## SnGeO4(110) surface (I41md), slab thickness = 4.7 Å
PBE results
E_vac − E_VBM: 8.18 eV

## calcium carbide CaC2 (I4/mmm), neutral C-site vacancy, supercell size: 48 atoms, chemical potential limit: Ca-rich
r2SCAN+rVV10 results
defect formation energy: 2.94 eV

## HfSiO4 (Cmmm), neutral O-site vacancy (next to 1 Hf and 2 Si), 24-atom simulation cell, with respect to the elemental phases
MACE-MPA-0+D3(BJ) (machine-learned potential) results
defect formation energy: 6.00 eV

## CoTi intermetallic (Pm-3m), (110) slab, slab thickness = 4.2 Å
PBEsol results
remark: doubtful
average DOS within approximately ±0.2 eV of the Fermi level: 0.899 states/eV per atom

## NiAl2 intermetallic (P-3m1), Zn-for-Al substitution, 1-in-18 replacement
PBEsol results
substitutional energy: 0.42 eV

## L21 Ni2ZnGe, neutral Zn-site vacancy, 32-atom simulation cell, with respect to the elemental phases
PBEsol results
defect formation energy: 0.72 eV

## Ge3Si3N8 (P-6), neutral Ge-site vacancy, 42-atom simulation cell
PBEsol results
computed energy separation between the highest filled and lowest empty states: 0.063 eV

## scandium indium nitride ScInN2 (P3m1), (11-20) slab, slab thickness = 7.1 Å
PW91 results
E_vac − E_VBM: 4.63 eV

## BiSbSTe2 (R3m), Pb substituting for Bi, 25% Pb
PBE results
computed largest gap near EF: 0.485 eV
computed energy separation between the highest filled and lowest empty states: 0.000 eV

## hafnium titanium nitride HfTiN (Cmmm), (100) slab, slab thickness = 3.5 Å
PBEsol results
average DOS within approximately ±0.2 eV of the Fermi level: 0.734 states/eV per atom

## YBi2SbS6 (Cm), ultrathin sheet, 1 monolayer
PBE+D3(BJ) results
remark: doubtful
conduction band minimum below the vacuum level: 4.80 eV

## LiNiCdIn (F-43m), (110) surface, 6.8 Å film
PW91 results
work function Φ: 3.79 eV